## Sb2Te5 in Fdd2, #43
PBEsol results
mean electron mass: 0.62 electron masses

## Cs3Rb3H3Br2Cl in Cm
AM05 results
mean electron mass: 0.48 electron masses

## ZnSc2ZrN4 in I-4, #82
PBEsol results
mean electron mass: 4.28 electron masses

## Cd2HgZnS4 in R3m, #160
r2SCAN results
mean electron mass: 0.13 electron masses

## Ra2SrCaBr8 in C2/m
SG4 results
mean electron mass: 0.31 electron masses

## HgZn3Te4 in Pmm2
GLLB-SC results
mean electron mass: 0.06 electron masses

## ordered Ga0.5Al0.5N in P3m1, #156
PBEsol results
mean electron mass: 0.23 electron masses

## K2BaMo2O8 in R-3m
BEEF-vdW results
mean electron mass: 2.76 electron masses

## RbLiMgTe2 in I-4m2, #119
PBEsol results
mean electron mass: 0.20 electron masses

## Cs2Rb4OTe2 in C2/m, #12
AK13 results
mean electron mass: 0.90 electron masses

## HgSbOSe in C2, #5
PBEsol results
mean electron mass: 0.32 electron masses

## In2Ga2TeS5 in Cm, #8
rVV10 results
mean electron mass: 0.13 electron masses